Computed values

When a vacant O site near the interface of the Al2O3/SiO2 stack on the (001) face of Si (interface no. 4, lower (001) face of Si/amorphous SiO2, 1.4 Å from the interface into the SiO2, site coordinated by 2 Si) is calculated with TASK (remark: one site in one model; one charge is only metastable; the same calculation in HSE06 missed its lab check), the transition level above valence band of Si (+1/0) is -1.40 eV and the transition level above valence band of Si (0/-1) is 1.66 eV.